Computed values

pristine (001) facet of C54-type TiSi2, C atom (in C3H9Si; bonded to 3 H and Si; one of 2 alike) of reacted SiMe3(OMe) (split into C3H9Si (on Si and Ti) and CH3O (on Ti)), surface concentration Γ = 0.64 nm⁻² by r2SCAN on r2SCAN+rVV10 geometries (remark: the thin slab distorts; the surface is metastable, as it has a lower form; other products may be lower) → C Bader charge (ground state) -0.74 e, Bader charge on C in the core-hole state, including the charge of the hole -1.40 e, ΔN_Bader of the adsorbate (core-hole state minus ground state, overestimates charge transfer) 0.57, highest minus lowest initial-state C 1s core-level shift (CLS) among like atoms 0.16 eV
(2×2)-O_hcp/Ru(0001) at θ_O = 0.25, C atom (bonded to 3 H and C; one of 2 alike) of intact adsorbed HNEt2, surface concentration Γ = 0.99 nm⁻² by r2SCAN on r2SCAN+rVV10 geometries (remark: the hole is probably overscreened in this small cell) → Bader charge on C in the core-hole state, including the charge of the hole -1.11 e, ΔN_Bader of the adsorbate (core-hole state minus ground state, overestimates charge transfer) 0.30
β-Si3N4 (0001) with surface densities of 6.0 nm⁻² for NH2 and 6.0 nm⁻² for NH, C atom (in C5H4F3O2, which has no bond to the surface; bonded to 3 F and C) of reacted trifluoroacetylacetone (enol) (split into C5H4F3O2 (with no bond to the surface) and H (on N)), surface concentration Γ = 0.67 nm⁻² by r2SCAN on r2SCAN+rVV10 geometries (remark: other products may be lower; less sure, as electrons probably drifted into a level that the hole pulls down) → Bader charge on C in the core-hole state, including the charge of the hole 0.89 e, ΔN_Bader of the adsorbate (core-hole state minus ground state, overestimates charge transfer) 0.06
F-terminated amorphous SiO2 (4.1 F nm⁻²), C atom (bonded to 2 H, C and Si) of intact adsorbed (3-aminopropyl)triethoxysilane, surface concentration Γ = 0.69 nm⁻² by r2SCAN on r2SCAN+rVV10 geometries (remark: one small patch, and a learned potential made the glass; the surface is metastable, as it has a lower form) → C Bader charge (ground state) -0.73 e, Bader charge on C in the core-hole state, including the charge of the hole -1.41 e, ΔN_Bader of the adsorbate (core-hole state minus ground state, overestimates charge transfer) 0.08
4H-carborundum, (C_Si + P_Si) complex, 4H polytype, charge -1, on the Si site with 4 C at 1.88 to 1.89 Å, atom: C with 1 P at 1.70 Å and 2 Si at 1.81 to 1.82 Å, 1.7 Å from the defect by DFT (r2SCAN) → net Bader charge on C in the ground state -2.46 e, change in C Bader charge relative to the perfect crystal 0.27 e
hydroxylated monoclinic HfO2(-111), with 2.3 terminal OH and 2.3 bridging OH per nm², C atom (in C3NiO3; bonded to O and Ni; one of 2 alike) of the adsorbed product of the step Ni(CO)4 → Ni(CO)3* + CO, coverage 0.76 per nm² by r2SCAN on r2SCAN+rVV10 geometries (remark: the product may have lower forms; less sure, as electrons probably drifted into a level that the hole pulls down) → Bader charge on C in the core-hole state, including the charge of the hole 0.47 e, ΔN_Bader of the adsorbate (core-hole state minus ground state, overestimates charge transfer) 0.21
bare Al(111), C atom (in C3H9Pt; bonded to 3 H and Pt; C-Pt 2.20 Å) of reacted Pt(MeCp)Me3 (split into C3H9Pt (on Al) and C6H7 (on Al)), coverage 0.91 per nm² by r2SCAN on r2SCAN+rVV10 geometries (remark: other products may be lower) → C Bader charge (ground state) -0.37 e, Bader charge on C in the core-hole state, including the charge of the hole -1.20 e, ΔN_Bader of the adsorbate (core-hole state minus ground state, overestimates charge transfer) 0.57